First-principles data

| crystal | symmetry | theory | remark | result |
|---|---|---|---|---|
| tetragonal ordered Hf0.5Zr0.5Ge | P4/mmm | DFT (PBEsol) | - | C13 36.67 GPa; C33 297.2 GPa; C44 24.06 GPa; Hill-averaged Poisson ratio 0.318; polycrystalline longitudinal sound velocity 4.658 km/s; transverse acoustic velocity v_T in polycrystalline form 2.406 km/s |
| tetragonal Zn-Mn-Sn compound ZnMnSn | P4/nmm | HSE06 hybrid DFT | not the ground state | C13 33.94 GPa; C33 146.5 GPa; C44 24.51 GPa; largest local magnetic moment (spin contribution) 4.269 μ_B; Hill-averaged Poisson ratio 0.266; polycrystalline longitudinal sound velocity 3.897 km/s |
| tetragonal calcium silicon nitride (CaSiN2) | I-42d | DFT (PBEsol) | - | C13 109.5 GPa; C33 133.4 GPa; C44 110.4 GPa; Hill-averaged Poisson ratio 0.270; polycrystalline longitudinal sound velocity 8.567 km/s; transverse acoustic velocity v_T in polycrystalline form 4.811 km/s |
| hexagonal C6N6O3 | P63/m | HSE06+D3(BJ) | - | C13 5.53 GPa; C33 14.79 GPa; C44 3.12 GPa; Hill-averaged Poisson ratio 0.272 |
| tetragonal gold zinc aluminum telluride AuZn2AlTe4 | I-42m | HISS | - | C13 44.34 GPa; C33 76.62 GPa; C44 33.74 GPa; Hill-averaged Poisson ratio 0.301; polycrystalline longitudinal sound velocity 3.787 km/s; transverse acoustic velocity v_T in polycrystalline form 2.022 km/s |
| trigonal magnesium cadmium mercury sulfide MgCd3Hg2S6 | P3m1 | DFT (PBEsol) | - | C13 44.20 GPa; C33 91.53 GPa; C44 14.72 GPa; Hill-averaged Poisson ratio 0.372; polycrystalline longitudinal sound velocity 3.915 km/s; transverse acoustic velocity v_T in polycrystalline form 1.767 km/s |
| tetragonal Hf-Rh-Pt compound HfRh2Pt | P4/mmm | HSE06 hybrid DFT | - | C13 178.8 GPa; C33 394.3 GPa; C44 174.4 GPa; Hill-averaged Poisson ratio 0.257; polycrystalline longitudinal sound velocity 5.290 km/s; transverse acoustic velocity v_T in polycrystalline form 3.023 km/s |
| tetragonal Tl2ZnGeS4 | I-42m | DFT-LDA | - | C13 22.99 GPa; C33 121.1 GPa; C44 12.10 GPa; Hill-averaged Poisson ratio 0.322; polycrystalline longitudinal sound velocity 3.208 km/s; transverse acoustic velocity v_T in polycrystalline form 1.643 km/s |
| tetragonal hafnium germanate (HfGeO4) | I41/amd | DFT (PBEsol) | - | C13 143.2 GPa; C33 457.2 GPa; C44 90.34 GPa; Hill-averaged Poisson ratio 0.315; polycrystalline longitudinal sound velocity 6.646 km/s; transverse acoustic velocity v_T in polycrystalline form 3.453 km/s |
| rhombohedral niobium gold carbide Nb2AuC | R3m | DFT (PBEsol) | - | C13 168.4 GPa; C33 330.0 GPa; C44 61.15 GPa; Drude plasma energy ħω_p averaged over directions 4.801 eV; ħω_p,ab 5.015 eV; unscreened plasma frequency along c 4.341 eV |
| tetragonal VGeSb | I4mm | DFT (PBEsol) | - | C13 73.31 GPa; C33 179.9 GPa; C44 85.44 GPa; Hill-averaged Poisson ratio 0.222; polycrystalline longitudinal sound velocity 5.326 km/s; transverse acoustic velocity v_T in polycrystalline form 3.183 km/s |
| hexagonal tantalum tin selenide TaSnSe2 | P-6m2 | DFT (PBEsol) | - | C13 25.95 GPa; C33 168.1 GPa; C44 5.37 GPa; Hill-averaged Poisson ratio 0.347 |
| hexagonal ordered ScTe0.5Se0.5 | P-6m2 | DFT-LDA | - | C13 74.17 GPa; C33 149.5 GPa; C44 79.82 GPa; Hill-averaged Poisson ratio 0.256; polycrystalline longitudinal sound velocity 5.170 km/s; transverse acoustic velocity v_T in polycrystalline form 2.962 km/s |
| BeCdZn2S4 | I-42m | DFT (PBEsol) | - | C13 63.05 GPa; C33 99.45 GPa; C44 46.82 GPa; Hill-averaged Poisson ratio 0.307; polycrystalline longitudinal sound velocity 5.451 km/s; transverse acoustic velocity v_T in polycrystalline form 2.877 km/s |
| tetragonal cesium calcium cadmium phosphide Cs2CaCdP2 | P-4m2 | DFT (PBEsol) | - | C13 14.84 GPa; C33 30.97 GPa; C44 11.99 GPa; Hill-averaged Poisson ratio 0.238; polycrystalline longitudinal sound velocity 3.245 km/s; transverse acoustic velocity v_T in polycrystalline form 1.903 km/s |
| trigonal actinium scandium tungsten oxide AcScWO6 | P312 | DFT (PBEsol) | - | C13 86.51 GPa; C33 150.1 GPa; C44 53.37 GPa; Hill-averaged Poisson ratio 0.328; polycrystalline longitudinal sound velocity 5.258 km/s; transverse acoustic velocity v_T in polycrystalline form 2.660 km/s |